Computed values

Formula & Symmetry & Functional & Remark & m$_{e}$* [mₑ] \\
\hline
Sc2Al3BN6 & R3 & SCAN+rVV10 & doubtful & 2.69 \\